Computed values

| compound | symmetry | case | functional | density of states N(E) averaged over approximately E_F ± 0.2 eV [states/eV per atom] |
|---|---|---|---|---|
| orthorhombic calcium platinum germanide CaPtGe (100) surface | Imm2, No. 44 | 6.5 Å slab | HSE06 | 0.337 |